Interstitial H next to interstitial H in BN in F-43m (charge +1, spin 1/2, about C3v symmetry) was studied in r2SCAN on HSE06 geometries (remark: this charge is never the stable one), where its net spin magnetization summed over all B sites equals 0.26 electrons, its net spin magnetization summed over all H sites equals 0.34 electrons and its net spin magnetization summed over all N sites equals 0.41 electrons.
A defect pair of magnesium-site boron and magnesium-site titanium (B$_{\mathrm{Mg}}$–Ti$_{\mathrm{Mg}}$) in rock-salt magnesium oxide (charge +2, spin 1/2, about C1 symmetry) was studied in PBEsol on HSE06 geometries, where its net spin magnetization summed over all B sites equals 0.00 electrons, its net spin magnetization summed over all Mg sites equals 0.02 electrons, its net spin magnetization summed over all O sites equals 0.12 electrons and its net spin magnetization summed over all Ti sites equals 0.85 electrons.